Calculations on the etch step (*O)3Si(OH) + HCl(g) + H2O(g) → (*O)3SiCl + H2O(g) + H2O(g) (HCl replacing OH, with H2O as the proton's relay) on hydroxylated α-cristobalite SiO₂(101) with 4.9 single silanols per nm² (periodic surface cell, 1.63 nm² in area) with ωB97M-V//r2SCAN+rVV10 with a CCSD(T) cluster correction (remark: not checked against measurements; a proton is already shared or passed in the adsorbed state) yield a co-adsorption energy of both molecules before reaction (negative if bound) of -0.95 eV. Calculations on the etch step (*N)3Si(OH) + H2O(g) + H2O(g) → (*N)2Si(OH)2 + *NH + H2O(g) (H2O breaking the Si-N back bond, with a second H2O as the proton's relay) on amorphous Si₃N₄ substrate covered with NH₂ at 4.3 per nm² and NH at 4.3 per nm² (at the Si atom initially bonded to one O (1.65 Å) and three N (1.73, 1.78, 1.79 Å), 1.78 Å bond cleaved, 1.16 nm² surface cell) with rev-vdW-DF2//r2SCAN+rVV10 (remark: not checked against measurements; one patch of a glass that a learned potential made; one site of one small amorphous model; the surface is metastable, as it has a lower form) yield a co-adsorption energy of the two reactant molecules (negative if bound) of -1.39 eV and a reaction energy ΔE at the most favourable site found (isolated reactants to isolated products) of -1.52 eV. Calculations on the etch step (*Ge)2GeF2 + HF(g) + NH3(g) → (*Ge)GeF3 + *GeH + NH3(g) (HF breaking the Ge-Ge back bond, with NH3 as the proton's relay; once the site has reacted with 1 HF) on H/Ge(100)-(2×1) with H-Ge-Ge-H dimers (simulation box with 1.28 nm² in-plane area) with HSE06-D3(BJ)//r2SCAN+rVV10 (remark: not checked against measurements) yield a co-adsorption energy of the two reactant molecules (negative if bound) of -1.09 eV, a ΔE (separated reactants → separated products) of 0.06 eV, a reaction energy before product desorption (relative to isolated reactants) of -0.23 eV and an E_des of the gaseous product of 0.30 eV. With HSE06-D3(BJ)//r2SCAN+rVV10, we obtain for the etch step (*GeH)(*Si)2Si(OH) + HF(g) + H2O(g) → (*Si)2SiF(OH) + *GeH2 + H2O(g) (HF breaking the Si-Ge dimer bond, with H2O as the proton's relay) on Si0.5Ge0.5(100), with OH on each dimer's Si and H on its Ge, on alternate sides of the row (at the Si that starts bonded to O at 1.66, Si at 2.35, Si at 2.36 and Ge at 2.47 Å, whose 2.47 Å bond breaks, 1.22 nm² cell) (remark: not checked against measurements; one random arrangement of the alloy) a co-adsorption energy of the two reactant molecules (negative if bound) of -1.18 eV, a ΔE (separated reactants → separated products) of -1.37 eV, a reaction energy before product desorption (relative to isolated reactants) of -1.67 eV and an E_des of the gaseous product of 0.30 eV. Calculations on the etch step *GaCl2 + *N + HF(g) + HF(g) → *GaCl2-F + *N-H + HF(g), where F is shared with Ga and Ga (HF splitting its H-F bond over GaCl2 and N, with a second HF as the proton's relay) on GaN(0001), with three Cl for every four top Ga atoms (1.05 nm² cell) with r2SCAN+rVV10 (remark: not checked against measurements; the polar slab has an unscreened field) yield a co-adsorption energy of both molecules before reaction (negative if bound) of -1.21 eV. Calculations on the etch step (*N)(*O)2SiF + HF(g) + NH3(g) → (*N)(*O)SiF2 + *OH + NH3(g) (HF breaking the Si-O back bond, with NH3 as the proton's relay) on amorphous Si₂N₂O with NH₂, OH and NH surface densities of 1.7, 3.4 and 3.4 nm⁻², respectively (at the Si initially bonded to F (1.59 Å), O (1.62 Å), O (1.62 Å) and N (1.70 Å), breaking its 1.62 Å bond, 1.18 nm² cell) with rev-vdW-DF2//r2SCAN+rVV10 (remark: not checked against measurements; a proton is already shared or passed in the adsorbed state; one patch of a glass that a learned potential made; one site of one small amorphous model; the surface is metastable, as it has a lower form) yield a co-adsorption energy of the two reactant molecules (negative if bound) of -1.66 eV. Calculations on the etch step *Zr + *OH + HF(g) + NH3(g) → *Zr-F + H2O(g) + NH3(g) (HF turning OH into H2O, with NH3 as the proton's relay) on hydroxylated monoclinic ZrO₂(001) (7.5 nm⁻² bridging OH) (simulation box with 1.07 nm² in-plane area) with rev-vdW-DF2//r2SCAN+rVV10 (remark: not checked against measurements) yield a co-adsorption energy of the two reactant molecules (negative if bound) of -1.24 eV and a ΔE (separated reactants → separated products) of 0.25 eV.